* regular Hf-O bond near the a-HfO2/a-InGa3Zn2O8 interface, 1.6 Å into the amorphous HfO2 from interface 2, total charge 0, reaction: Hf-O + HF → Hf-F + H-O: RPBE (remark: one path at one site in one model; not checked against measurements) final-state energy relative to the isolated neutral site and gas-phase HF 0.49 eV
* V_O defect in the interface region of SiO2 on Si(001), 0.0 Å into the Si from interface 1, total charge 0, reaction: Si-Si + HF → Si-F + H-Si: hybrid DFT (HSE06) (remark: one path at one site in one model; an end point may not be fully relaxed; the path dips below its end; not checked against measurements) final-state energy relative to the isolated neutral site and gas-phase HF 0.01 eV